Simulation summary

Q: What does r²SCAN-D4/SMD//B3LYP-D4 give for the aqueous cleavage of the Si-N bond of SiF3-N(SiH3)2 (a cluster model of silicon nitride) by water (helped by ethylenediamine) (3 further explicit waters, etchant at 1 mol/L, associative path) (remark: this method missed its lab check; in ωB97M-V/SMD it lies below a neighboring minimum, so is no barrier from that side)?
A: The Gibbs energy of the second transition state relative to the separated reactants (2 H transfers, 25 °C) is -13.8 kJ/mol.

Q: What does r²SCAN + T-matrix and Boltzmann transport give for Cd on Si's site in 3C-SiC (F-43m) (charge +1, 3 unpaired electrons, no free-carrier scattering, 1e20 defects/cm³) (remark: this method missed its lab check on dopants that give free carriers; the defect's scattering is probably a little low; leaves out scattering by the defect's spin or reorientation; may not be converged in the phonon mesh)?
A: The lattice thermal conductivity at 200 K is 250 W/(m K), the lattice thermal conductivity at 400 K is 161 W/(m K) and the lattice thermal conductivity at 600 K is 119 W/(m K).

Task: estimate the transition-state theory on r²SCAN+rVV10 result for one Al atom adsorbed on the (0001) face of Ru whose fcc hollows are saturated with H (remark: this method missed its lab check on barriers).
Answer: rate per path of hopping in the easiest direction (25 °C) 1e+07 s⁻¹, rate per path of hopping in the easiest direction (100 °C) 1.9e+08 s⁻¹, rate per path of hopping in the easiest direction (250 °C) 5.3e+09 s⁻¹ and rate per path of hopping in the easiest direction (400 °C) 3.3e+10 s⁻¹

Q: What does optB88-vdW//rev-vdW-DF2 give for CH3CCHCCH2 adsorbed on Al-terminated θ-CuAl2(001) (remark: the same calculation in rev-vdW-DF2 missed its lab check)?
A: The formation energy (against CH4(g) and H2(g)) is 4.27 eV.

Task: estimate the PBEsol + Landauer transport result for Mg at the Σ5 (001) twist grain boundary in bcc Mo (substituting for Mo, 1.01 solute atoms per nm²) (remark: the same calculation in r2SCAN missed its lab check on pure metals' clean boundaries; may not be converged).
Answer: specific resistance added to the clean boundary's -0.020 fΩ m², specific resistance 1.05 fΩ m², mean electron reflection probability 57.3 % and Landauer conductance per area 0.5439 ×10¹⁵ S/m²

Task: estimate the r²SCAN+rVV10 result for a gain peak (mostly the symmetric Si-H stretch of SiH2 bonded to Cl and Ge) in the infrared difference spectrum (after less before, reacting groups only, field normal to the surface, 20 cm-1 line width) of the step SiH2Cl2(g) → SiH2Cl* + Cl* (at two bonded surface atoms (bare Ge and bare Ge)) on Si(110) with adsorbed H covering the rest of the surface (1.3 nm² cell) (remark: the product may have lower forms).
Answer: harmonic wavenumber 2218 cm-1

Task: estimate the r²SCAN + Boltzmann transport with electron-phonon scattering result for SrAlSi (P-6m2, no. 187) (remark: this method missed its lab check).
Answer: phonon-limited resistivity at 295 K (along a) 40.3 μΩ cm, phonon-limited resistivity at 295 K (along c) 111 μΩ cm, phonon-limited resistivity at 295 K (from the conductivity's mean over directions) 51.2 μΩ cm and electron mean free path at 295 K, as ρλ over the phonon-limited resistivity 3.69 nm

Q: What does PBE0-D3(BJ) give for the gas-phase reaction Rh(EtCp)(cod) + NH3 → Rh(NH2)(cod) + EtCpH (cod: 1,5-cyclooctadiene) (remark: not checked against measurements)?
A: The reaction enthalpy at 298 K is 209.2 kJ/mol and the reaction entropy at 298 K and 1 bar is 54 J/(mol K).

Task: estimate the CCSD(T)//ωB97X-D3(BJ) result for gaseous SbO(OH) (name: hydroxooxoantimony) (remark: not checked against measurements).
Answer: vertical ionization energy 10.24 eV, adiabatic ionization energy 9.90 eV, vertical electron affinity 1.01 eV, adiabatic electron affinity 1.27 eV and anion vertical detachment energy 1.32 eV

Q: What does optB88-vdW//r²SCAN+rVV10 give for tetrakis(dimethylamido)hafnium adsorbed on a full inhibitor layer of butanal (bound by butanal → C4H7O* + H*; 3.8 per nm²), less one molecule per cell, on bare (001) face of TiSi2 in the C54 structure (Strukturbericht notation) (1.57 nm² cell) (remark: not checked against measurements; the inhibitors move aside, over an unknown barrier; the slab has a lower form)?
A: The molecular adsorption energy (negative if bound) is -1.30 eV.

Task: estimate the HSE06 on r²SCAN+rVV10 geometries result for B1-phase Al0.75Sc0.25N with Ga occupying 8.33% of cation sites (stress-free, one quasi-random Al32Sc12Ga4N48 cell) (remark: this method missed its lab check).
Answer: theoretical band gap (counting any defect levels) 3.08 eV

Q: What does PBEsol (partly with r²SCAN force constants) + T-matrix and Boltzmann transport give for W on Ga's site in wurtzite GaN (P63mc) (charge +3, no free-carrier scattering, 1e20 defects/cm³, 300 K, relaxation-time approximation) (remark: the same calculation in r2SCAN missed its lab check on dopants that give free carriers; the defect's scattering is probably a little low; from a small supercell, whose images affect the defect strongly)?
A: The phonon frequency (below which 50% of the heat is carried) is 1.7 THz and the phonon mean free path (below which 50% of the heat is carried) is 1100 nm.